{"formula": "tetragonal B2 O4 Pd1", "sg": "I-42d, tetragonal", "case": "S substituting for O, at (0.07, 0.66, 0.25), Wyckoff 16e, for the growth condition that minimizes the defect's E_f", "xc": "r2SCAN with HSE06 band edges", "defect formation energy of the +1 charge state for EF at the valence band edge [eV]": 3.32, "defect formation energy of the 0 charge state for EF at the valence band edge [eV]": 4.36}
{"formula": "rhombohedral K1 S2 Tb1", "sg": "R-3m, rhombohedral", "case": "Ba substituting for K, in the growth limit that most favours this defect", "xc": "r2SCAN+rVV10 with HSE06 band edges", "defect formation energy of the +1 charge state for EF at the valence band edge [eV]": -2.60, "defect formation energy of the 0 charge state for EF at the valence band edge [eV]": 0.54}
{"formula": "monoclinic Ga2 In1 Te3", "sg": "C2/m, monoclinic", "case": "Se substituting for Te, 4i, frac. coords. 0.47 0 0.68, growth conditions minimizing the defect's E_form", "xc": "r2SCAN+rVV10 with HSE06 band edges", "defect formation energy of the 0 charge state for EF at the valence band edge [eV]": 0.11, "defect formation energy of the -1 charge state for EF at the valence band edge [eV]": 2.01}
{"formula": "orthorhombic Ba2 Bi1 In1 Se5", "sg": "Cmc2_1, orthorhombic", "case": "N substituting for Se, Wyckoff site 4a, (x, y, z) = (0, 0.04, 0.63), atomic chemical potentials minimizing the defect formation energy", "xc": "r2SCAN+rVV10 with HSE06 band edges", "remark": "further charges may be stable", "defect formation energy of the 0 charge state for EF at the valence band edge [eV]": 3.83, "defect formation energy of the -1 charge state for EF at the valence band edge [eV]": 4.15}